Calculated properties

amorphous SiO₂ with 4.1 OH/nm², reaction [C2H3O2]* + WF6 → F* + [C2H3O2]WF5 at a full inhibitor layer of acetic acid (bound by AcOH + OH* → C2H3O2* + H2O; 3.4 per nm²), less one molecule per cell,, cell footprint 1.45 nm² by HSE06-D3(BJ)//r2SCAN+rVV10 (remark: not checked against measurements; one patch of a glass that a learned potential made; the slab has a lower form) => reaction energy with the products still adsorbed, referenced to the separated reactants -0.90 eV, energy of the separated products relative to the separated reactants 0.07 eV